SiO2 (amorphous, Si-CH3 coverage 4.1 nm⁻²), etch step (*O)3Si(CH3) + HF(g) + HF(g) → (*O)2SiF(CH3) + *OH + HF(g) (HF breaking the Si-O back bond, with a second HF as the proton's relay), at the Si that starts bonded to O at 1.61, O at 1.64, O at 1.66 and C at 1.84 Å, whose 1.66 Å bond breaks, 1.45 nm² cell
functional: r2SCAN+rVV10
remark: one patch of a glass that a learned potential made; one site of one small amorphous model
Si-F distance at the transition state (a bond that the reaction forms): 1.98 Å
F-H distance at the transition state (a bond that the reaction forms): 1.10 Å
O-H distance at the transition state (a bond that the reaction forms): 1.09 Å
F-H distance at the transition state (a bond that the reaction breaks, shorter of two): 1.19 Å
F-H distance at the transition state (a bond that the reaction breaks, longer of two): 1.30 Å
scissile Si–O bond length in the transition structure: 1.84 Å

H/Si(111) at a coverage of one H on every top-layer Si atom, etch step (*Si)Si(OH)3 + HF(g) → *SiH + SiF(OH)3(g) (HF breaking the last Si-Si back bond), 1.15 nm² cell
functional: r2SCAN+rVV10
Si-F distance at the transition state (a bond that the reaction forms): 2.11 Å
Si-H distance at the transition state (a bond that the reaction forms): 1.76 Å
scissile F–H bond length in the transition structure: 1.26 Å
scissile Si–Si bond length in the transition-state geometry: 2.66 Å
TS imaginary frequency (lower bound): 901 cm⁻¹